Computed values

When the reaction Ir(C2H4)2(Cp)* → Ir(C2H4)(Cp)* + C2H4* on Ir(211) precovered with 7.7 NH per nm² (1.82 nm² surface supercell) is calculated with r²SCAN+rVV10//rev-vdW-DF2 (remark: the same calculation in rev-vdW-DF2 missed its lab check on clean surfaces' barriers; the barrier may be too high, as the path starts above the reactants' lowest state; the clean surface was searched harder than the layer; DFT didn't follow the whole path; the clean surface's value is doubtful), the ΔE_a,app (covered − clean), with gas-phase reference states is 4.33 eV.

We ran RPBE//rev-vdW-DF2 on NH₃(a) → NH₂(a) + H(a) on Ru(101̄5) precovered with 1.2 2,4-dimethylpentadienyl/nm² (1.69 nm² cell, dmpd: 2,4-dimethylpentadienyl) (remark: the clean surface's cell may differ in width) and found that its ΔE_a,app (covered − clean), with gas-phase reference states is 0.31 eV.